Q: What does GGA-PBEsol give for a neutral Cu vacancy in CuIn2Sn2 (No. 15) (30-atom cell, μi = μi(pure element))?
A: The ΔEf is 0.40 eV.

Task: estimate the r²SCANh result for a neutral Si-on-Ge antisite (site 3 of 6) in ordered Ge0.75Si0.25 (No. 160) (72-atom supercell).
Answer: calculated maximum gap around the Fermi energy 1.237 eV and calculated E_LUMO − E_HOMO 1.237 eV

Q: What does PET-OMAD-S+D3(BJ) (machine-learned potential) give for substitutional Si on the Ga site in In2Ga2AlSb5 (No. 119) (1 in every 6 substituted)?
A: The substitution energy is 0.74 eV.

Task: estimate the GGA-PBEsol result for Ca2Pd6Sb (No. 12).
Answer: K0 113 GPa

Q: What does SOGGA give for Fe at a substitutional site in Mn (No. 225) (1 in every 27 substituted) (remark: doubtful: it includes the strain energy of another functional's geometry)?
A: The substitution energy is 0.02 eV.

Task: estimate the rVV10 result for an atomically thin sheet of As2OS2 (No. 1) (layer number N = 1).
Answer: electron effective mass m* 0.70 mₑ

Q: What does PET-OMat-S (machine-learned potential) give for TiIrGe (No. 62)?
A: The formation energy is -0.72 eV/atom.

Q: What does r²SCAN give for the (110) face of HfFe2Ge (No. 225) (thickness t = 8.4 Å) (remark: doubtful)?
A: The maximum spin magnetic moment on a single atom is 2.604 μB.